Simulation summary

According to r²SCAN+U shifted to the HSE06 gap, KNaMnO2 (Cccm) has a calculated absorption threshold measured from the band-gap energy of 0.12 eV, an absorption threshold for vertical transitions at α = 10 μm⁻¹ of 5.01 eV, a direct contribution to the absorption coefficient at 589 nm of 0.00 per μm and a η_max of an ideal 0.5 μm thick solar cell (direct transitions only) of 7.2 %. At the r²SCAN shifted to the HSE06 gap level, AgHg₂PdF₈ (P2/m, no. 10) shows a calculated absorption threshold measured from the band-gap energy of 0.03 eV, an absorption threshold for vertical transitions at α = 10 μm⁻¹ of 2.27 eV, a direct contribution to the absorption coefficient at 589 nm of 3.9 per μm and a η_max of an ideal 0.5 μm thick solar cell (direct transitions only) of 23.6 %. At the r²SCAN shifted to the HSE06 gap level, Cs2IrF6 (P-3m1) shows a calculated absorption threshold measured from the band-gap energy of 0.04 eV, an absorption threshold for vertical transitions at α = 10 μm⁻¹ of 5.71 eV, a direct contribution to the absorption coefficient at 589 nm of 0.00 per μm and a η_max of an ideal 0.5 μm thick solar cell (direct transitions only) of 3.5 %. According to r²SCAN shifted to the HSE06 gap, Cs2K2RuO4 (C2/m) has a calculated absorption threshold measured from the band-gap energy of 0.13 eV, an absorption threshold for vertical transitions at α = 10 μm⁻¹ of 3.59 eV, a direct contribution to the absorption coefficient at 589 nm of 1.4 per μm and a η_max of an ideal 0.5 μm thick solar cell (direct transitions only) of 8.0 %. At the r²SCAN shifted to the HSE06 gap level, La4CrOSe6 (Pmn21) shows a calculated absorption threshold measured from the band-gap energy of 0.18 eV, an absorption threshold for vertical transitions at α = 10 μm⁻¹ of 3.04 eV, a direct contribution to the absorption coefficient at 589 nm of 0.033 per μm and a η_max of an ideal 0.5 μm thick solar cell (direct transitions only) of 11.3 %. At the r²SCAN shifted to the HSE06 gap level, LiCuTe (P4/nmm, no. 129) shows a calculated absorption threshold measured from the band-gap energy of 0.31 eV, an absorption threshold for vertical transitions at α = 10 μm⁻¹ of 2.68 eV, a direct contribution to the absorption coefficient at 589 nm of 0.00 per μm and a η_max of an ideal 0.5 μm thick solar cell (direct transitions only) of 13.3 %. According to r²SCAN shifted to the HSE06 gap, Na₂Ra₂UO₂S₄ (P-1, no. 2) has a calculated absorption threshold measured from the band-gap energy of 0.26 eV, an absorption threshold for vertical transitions at α = 10 μm⁻¹ of 3.07 eV, a direct contribution to the absorption coefficient at 589 nm of 0.00 per μm and a η_max of an ideal 0.5 μm thick solar cell (direct transitions only) of 7.1 %. According to r²SCAN shifted to the HSE06 gap + spin-orbit coupling, AcTc₂O₈I (P-3m1, no. 164) has a calculated absorption threshold measured from the band-gap energy of 0.06 eV, an absorption threshold for vertical transitions at α = 10 μm⁻¹ of 2.30 eV, a direct contribution to the absorption coefficient at 589 nm of 1.6 per μm and a η_max of an ideal 0.5 μm thick solar cell (direct transitions only) of 20.1 %.